orthorhombic lanthanum titanium tantalum oxide (La$_{3}$Ti$_{2}$TaO$_{11}$) [No. 26]; r²SCAN; elastic constant (C44): 49.0 GPa; elastic constant (C55): 114 GPa; elastic constant (C66): 67.0 GPa
monoclinic C$_{2}$H$_{6}$N$_{6}$O$_{2}$ [No. 9]; r2SCAN+rVV10; elastic constant (C11): 20.1 GPa; elastic constant (C12): 18.9 GPa; elastic constant (C13): 18.9 GPa; elastic constant (C22): 60.4 GPa; elastic constant (C23): 26.0 GPa; elastic constant (C33): 49.0 GPa